transition-state theory with Eckart tunneling on PBE0-D3(BJ)//ωB97X-D3(BJ) gives the gas-phase reaction RuO4 + SiF(OH)(OSiH3)2 → RuO3(OSiF(OSiH3)2)(OH) (second reactant: a molecular model of a silanol beside a fluoride; surface modeled: silica) (remark: not checked against measurements) a log10 of the rate constant in cm³ molecule⁻¹ s⁻¹ (100 °C, high-pressure limit) of -30.9, a log10 of the rate constant in cm³ molecule⁻¹ s⁻¹ (200 °C, high-pressure limit) of -27.7, a log10 of the rate constant in cm³ molecule⁻¹ s⁻¹ (300 °C, high-pressure limit) of -25.6 and a log10 of the rate constant in cm³ molecule⁻¹ s⁻¹ (400 °C, high-pressure limit) of -24.1. transition-state theory with Eckart tunneling on PW6B95-D3(BJ)//ωB97X-D3(BJ) predicts that the gas-phase reaction MoOF4 + B(OH)(OSiH3)2 → MoO(OB(OSiH3)2)F3 + HF (second reactant: a molecular model of boron's hydroxyl; surface modeled: silica) (remark: not checked against measurements) has a log10 of the rate constant in cm³ molecule⁻¹ s⁻¹ (100 °C, high-pressure limit) of -19.2, a log10 of the rate constant in cm³ molecule⁻¹ s⁻¹ (200 °C, high-pressure limit) of -18.3, a log10 of the rate constant in cm³ molecule⁻¹ s⁻¹ (300 °C, high-pressure limit) of -17.7 and a log10 of the rate constant in cm³ molecule⁻¹ s⁻¹ (400 °C, high-pressure limit) of -17.3. transition-state theory with Eckart tunneling on r2SCAN-D4//ωB97X-D3(BJ) gives gas-phase abstraction from MoOCl$_{4}$ by CH$_{3}$ to form MoOCl$_{3}$ and CH$_{3}$Cl (remark: not checked against measurements; overstated, as the saddle lies below the reactants) a log10 of the rate constant in cm³ molecule⁻¹ s⁻¹ (100 °C, high-pressure limit) of -9.7, a log10 of the rate constant in cm³ molecule⁻¹ s⁻¹ (200 °C, high-pressure limit) of -10.0, a log10 of the rate constant in cm³ molecule⁻¹ s⁻¹ (300 °C, high-pressure limit) of -10.2 and a log10 of the rate constant in cm³ molecule⁻¹ s⁻¹ (400 °C, high-pressure limit) of -10.4. transition-state theory with Eckart tunneling on PW6B95-D3(BJ)//ωB97X-D3(BJ) predicts that the homogeneous gas reaction VOCl$_{3}$ + HCl → V(OH)Cl$_{4}$ (addition route) (remark: not checked against measurements; may be far slower at low pressure) has a log10 of the rate constant in cm³ molecule⁻¹ s⁻¹ (100 °C, high-pressure limit) of -28.3, a log10 of the rate constant in cm³ molecule⁻¹ s⁻¹ (200 °C, high-pressure limit) of -25.1, a log10 of the rate constant in cm³ molecule⁻¹ s⁻¹ (300 °C, high-pressure limit) of -23.0 and a log10 of the rate constant in cm³ molecule⁻¹ s⁻¹ (400 °C, high-pressure limit) of -21.5. transition-state theory with Eckart tunneling on PW6B95-D3(BJ)//ωB97X-D3(BJ) gives the abstraction SiHCl$_{3}$(g) + Cl(g) → SiCl$_{3}$(g) + HCl(g) (remark: overstated, as the saddle lies below the reactants) a log10 of the rate constant in cm³ molecule⁻¹ s⁻¹ (100 °C, high-pressure limit) of -10.8, a log10 of the rate constant in cm³ molecule⁻¹ s⁻¹ (200 °C, high-pressure limit) of -10.9, a log10 of the rate constant in cm³ molecule⁻¹ s⁻¹ (300 °C, high-pressure limit) of -10.9 and a log10 of the rate constant in cm³ molecule⁻¹ s⁻¹ (400 °C, high-pressure limit) of -11.0. transition-state theory with Eckart tunneling on PBE0-D3(BJ)//ωB97X-D3(BJ) gives the gas-phase silylation Cu(acac)2 + SiH4 → Cu(SiH3)(acac) + Hacac (Hacac: acetylacetone (enol), acac: acetylacetonate) (remark: not checked against measurements) a log10 of the rate constant in cm³ molecule⁻¹ s⁻¹ (100 °C, high-pressure limit) of -30.2, a log10 of the rate constant in cm³ molecule⁻¹ s⁻¹ (200 °C, high-pressure limit) of -26.5, a log10 of the rate constant in cm³ molecule⁻¹ s⁻¹ (300 °C, high-pressure limit) of -24.0 and a log10 of the rate constant in cm³ molecule⁻¹ s⁻¹ (400 °C, high-pressure limit) of -22.2. transition-state theory with Eckart tunneling on PBE0-D3(BJ)//ωB97X-D3(BJ) predicts that the gas-phase protolysis Rh(C2H4)2Cp + HI → Rh(C2H4)2I + CpH (remark: the same calculation in ωB97M-V missed its lab check on rates) has a log10 of the rate constant in cm³ molecule⁻¹ s⁻¹ (100 °C, high-pressure limit) of -21.9, a log10 of the rate constant in cm³ molecule⁻¹ s⁻¹ (200 °C, high-pressure limit) of -20.2, a log10 of the rate constant in cm³ molecule⁻¹ s⁻¹ (300 °C, high-pressure limit) of -19.1 and a log10 of the rate constant in cm³ molecule⁻¹ s⁻¹ (400 °C, high-pressure limit) of -18.3. transition-state theory with Eckart tunneling on r2SCAN-D4//ωB97X-D3(BJ) gives the bimolecular gas-phase exchange BCl$_{3}$ + Zn(C$_{2}$H$_{5}$)$_{2}$ → BCl$_{2}$CH$_{2}$CH$_{3}$ + Zn(C$_{2}$H$_{5}$)Cl (remark: not checked against measurements) a log10 of the rate constant in cm³ molecule⁻¹ s⁻¹ (100 °C, high-pressure limit) of -16.6, a log10 of the rate constant in cm³ molecule⁻¹ s⁻¹ (200 °C, high-pressure limit) of -16.3, a log10 of the rate constant in cm³ molecule⁻¹ s⁻¹ (300 °C, high-pressure limit) of -16.0 and a log10 of the rate constant in cm³ molecule⁻¹ s⁻¹ (400 °C, high-pressure limit) of -15.8. transition-state theory with Eckart tunneling on ωB97M-V//ωB97X-D3(BJ) predicts that the abstraction Si$_{2}$H$_{6}$(g) + H(g) → SiH$_{3}$SiH$_{2}$(g) + H$_{2}$(g) has a log10 of the rate constant in cm³ molecule⁻¹ s⁻¹ (100 °C, high-pressure limit) of -11.7, a log10 of the rate constant in cm³ molecule⁻¹ s⁻¹ (200 °C, high-pressure limit) of -11.2, a log10 of the rate constant in cm³ molecule⁻¹ s⁻¹ (300 °C, high-pressure limit) of -10.9 and a log10 of the rate constant in cm³ molecule⁻¹ s⁻¹ (400 °C, high-pressure limit) of -10.7. transition-state theory with Eckart tunneling on PW6B95-D3(BJ)//ωB97X-D3(BJ) predicts that the protonolysis reaction Ga(C$_{2}$H$_{5}$)$_{3}$(g) + HCOOH(g) → Ga(C$_{2}$H$_{5}$)$_{2}$(HCOO)(g) + C$_{2}$H$_{6}$(g) (remark: the same calculation in ωB97M-V missed its lab check on rates; overstated, as the saddle lies below the reactants) has a log10 of the rate constant in cm³ molecule⁻¹ s⁻¹ (100 °C, high-pressure limit) of -11.8, a log10 of the rate constant in cm³ molecule⁻¹ s⁻¹ (200 °C, high-pressure limit) of -12.5, a log10 of the rate constant in cm³ molecule⁻¹ s⁻¹ (300 °C, high-pressure limit) of -12.9 and a log10 of the rate constant in cm³ molecule⁻¹ s⁻¹ (400 °C, high-pressure limit) of -13.2. transition-state theory with Eckart tunneling on PBE0-D3(BJ)//ωB97X-D3(BJ) gives the gas-phase reaction MoO$_{2}$Br$_{2}$ + SiH$_{3}$N(CH$_{3}$)$_{2}$ → MoO$_{2}$(N(CH$_{3}$)$_{2}$)Br + SiH$_{3}$Br (remark: not checked against measurements) a log10 of the rate constant in cm³ molecule⁻¹ s⁻¹ (100 °C, high-pressure limit) of -19.8, a log10 of the rate constant in cm³ molecule⁻¹ s⁻¹ (200 °C, high-pressure limit) of -19.0, a log10 of the rate constant in cm³ molecule⁻¹ s⁻¹ (300 °C, high-pressure limit) of -18.5 and a log10 of the rate constant in cm³ molecule⁻¹ s⁻¹ (400 °C, high-pressure limit) of -18.1. transition-state theory with Eckart tunneling on r2SCAN-D4//ωB97X-D3(BJ) predicts that the gas-phase reaction HfI4 + SiH(NH2)3 → HfHI3 + SiI(NH2)3 (second reactant: a molecular model of a hydride on nitride; surface modeled: silicon nitride) (remark: not checked against measurements; in ωB97M-V at 300 °C it's limited by the products' separation, so only an upper bound; another of the model's groups binds in the highest saddle, which may lie too low; overstated, as the saddle lies below the reactants) has a log10 of the rate constant in cm³ molecule⁻¹ s⁻¹ (100 °C, high-pressure limit) of -21.8, a log10 of the rate constant in cm³ molecule⁻¹ s⁻¹ (200 °C, high-pressure limit) of -18.9, a log10 of the rate constant in cm³ molecule⁻¹ s⁻¹ (300 °C, high-pressure limit) of -17.5 and a log10 of the rate constant in cm³ molecule⁻¹ s⁻¹ (400 °C, high-pressure limit) of -17.2.